Computed values

## Sn2YMg (No. 139)
DFT (PBEsol) results
ΔE_f: -0.51 eV atom⁻¹

## TiAg3CuTe4 (No. 23)
PET-OMat-S (machine-learned potential) results
ΔE_f: -0.30 eV atom⁻¹

## Sr6TiMnSn2O14 (Amm2)
r²SCAN+rVV10 results
remark: doubtful: it includes the strain energy of another functional's geometry
ΔE_f: -2.87 eV atom⁻¹

## MgRuCoSi (F-43m)
HSE06 hybrid DFT results
remark: doubtful: it includes the strain energy of another functional's geometry
ΔE_f: -0.33 eV atom⁻¹

## ZnCd2MgTe4 (No. 8)
r2SCAN meta-GGA results
remark: doubtful: it includes the strain energy of another functional's geometry
ΔE_f: -0.67 eV atom⁻¹

## Sn3Cu10 (No. 176)
SevenNet-l3i5 (machine-learned potential) results
ΔE_f: 0.01 eV atom⁻¹

## Al2MgSrSi2 (No. 164)
DFT (PBEsol) results
ΔE_f: -0.24 eV atom⁻¹

## CrZrB (No. 129)
SCAN+rVV10 results
ΔE_f: -0.39 eV atom⁻¹

## HfRh3Ge2 (P63/mmc)
PET-MAD-S 1.6 (machine-learned potential) results
ΔE_f: -0.79 eV atom⁻¹

## SnMnTl2Cl6 (No. 148)
SevenNet-0 (machine-learned potential) results
remark: not the ground state
ΔE_f: -1.14 eV atom⁻¹

## Mn6Fe2Co3Ge (Amm2)
r2SCAN meta-GGA results
remark: doubtful: it includes the strain energy of another functional's geometry
ΔE_f: -0.05 eV atom⁻¹

## Au4CuPd3 (No. 65)
r2SCAN meta-GGA results
ΔE_f: -0.11 eV atom⁻¹

## SnCs2Br4I2 (No. 139)
r2SCAN meta-GGA results
ΔE_f: -1.45 eV atom⁻¹

## Cd5Zn3SeTe7 (No. 25)
DFT-LDA results
remark: doubtful: it includes the strain energy of another functional's geometry
ΔE_f: -0.28 eV atom⁻¹

## ZnLi2Si (No. 216)
optPBE-vdW results
remark: doubtful: it includes the strain energy of another functional's geometry
ΔE_f: -0.26 eV atom⁻¹

## Hf2VN2 (C2/m)
optB88-vdW results
remark: doubtful: it includes the strain energy of another functional's geometry
ΔE_f: -1.68 eV atom⁻¹